{"formula": "amorphous InGaZnO4 (cooled at 3 K/ps)", "case": "O atom (bonded to 4 In; to 4 In and 1 Zn without the defect; 2.67 Å from the defect) at an O vacancy (charge 0; the missing O was bonded to 2 In and 1 Ga; nearest metals Ga at 1.6 Å, In at 1.8 Å, In at 2.4 Å, Ga at 3.3 Å and Zn at 3.4 Å)", "xc": "HSE06 on r²SCAN geometries", "remark": "such values missed their lab check; a learned potential made the glass", "electric quadrupole coupling constant C_Q of the O-17 nucleus [MHz]": -3.01}
{"formula": "MoF₆ adsorbed on F-precovered Mo(110) with 10.7 F atoms per nm²", "case": "1.12 nm² cell", "xc": "rev-vdW-DF2", "remark": "the layer rearranges into a higher form than its reference, and a lower one may exist; the layer has a lower arrangement that the search missed", "d_min(F–Mo), adsorbate F to surface Mo [Å]": 2.12, "longest intra-adsorbate Mo-F bond length [Å]": 2.17}